Task: estimate the PBEsol result for ZnMg₆O₇ (C2/m).
Answer: computed largest Eg near the Fermi energy 3.656 eV and computed energy gap between occupied and unoccupied states 3.656 eV

Q: What does HSE06@PBE give for N_O (site 3 of 3) in Ta₂O₅ (Cmmm) (+1.5% biaxial strain in the (001) plane, 1/20 doping)?
A: The computed largest Eg near the Fermi energy is 2.709 eV, the computed energy gap between occupied and unoccupied states is 2.709 eV, the M_tot per cell is 1 μB and the largest atomic spin magnetic moment is 0.256 μB.
In experiments on undoped Ta2O5 (phase not stated), the band gap is 4.0 eV.

Task: estimate the PBE0+D3(BJ) result for KMgP (Cmme) (under -4.5% of biaxial strain in the (110) plane (on the ordered crystal's own axes)).
Answer: computed largest Eg near the Fermi energy 3.436 eV and computed energy gap between occupied and unoccupied states 3.436 eV

Q: What does PBE give for a neutral F interstitial in Hf3TiO8 (I-42m) (24-atom cell)?
A: The computed largest Eg near the Fermi energy is 1.803 eV and the computed energy gap between occupied and unoccupied states is 1.224 eV.